DFT results

Crystal; Symmetry; Method; Result
SrHfO3; Pnma; DFT-r2SCAN; "temperature coefficient of the valence band edge at 300 K (fixed lattice) 0.50 meV/K; ZPR_v at fixed lattice constants 464 meV; valence band edge shift at 300 K (fixed lattice) 549 meV"
HgCdTe2; P-4m2; DFT-r2SCAN; "temperature derivative of the conduction band minimum energy at 300 K without thermal expansion 0.17 meV/K; zero-point shift ΔE_CBM excluding lattice expansion -3 meV; CBM renormalization at 300 K without thermal expansion 45 meV"
CdZn7Se8; F-43m; DFT-r2SCAN; "temperature derivative of the conduction band minimum energy at 300 K without thermal expansion -0.14 meV/K; zero-point shift ΔE_CBM excluding lattice expansion -25 meV; CBM renormalization at 300 K without thermal expansion -57 meV"
Cu2HgSiS4; I-42m; DFT-r2SCAN; "temperature derivative of the conduction band minimum energy at 300 K without thermal expansion -0.04 meV/K; zero-point shift ΔE_CBM excluding lattice expansion -26 meV; CBM renormalization at 300 K without thermal expansion -31 meV"
Sn3GeO8; Immm; DFT-r2SCAN; "temperature coefficient of the valence band edge at 300 K (fixed lattice) 0.23 meV/K; ZPR_v at fixed lattice constants 207 meV; valence band edge shift at 300 K (fixed lattice) 240 meV"
Hf2ON2; I4/mmm; DFT-r2SCAN; "temperature coefficient of the valence band edge at 300 K (fixed lattice) 0.10 meV/K; ZPR_v at fixed lattice constants 127 meV; valence band edge shift at 300 K (fixed lattice) 144 meV"
Zn2TeSe; P-4m2; DFT-r2SCAN; "temperature derivative of the conduction band minimum energy at 300 K without thermal expansion -0.16 meV/K; zero-point shift ΔE_CBM excluding lattice expansion -20 meV; CBM renormalization at 300 K without thermal expansion -57 meV"
InGa7N8; Cm; DFT-r2SCAN; "temperature coefficient of the valence band edge at 300 K (fixed lattice) 0.13 meV/K; ZPR_v at fixed lattice constants 100 meV; valence band edge shift at 300 K (fixed lattice) 123 meV"